{"compound": "Al5GaAs6", "space_group": "C222", "method": "r2SCAN meta-GGA", "lattice constant a [Å]": 5.679, "lattice constant b [Å]": 17.01, "lattice constant c [Å]": 5.679}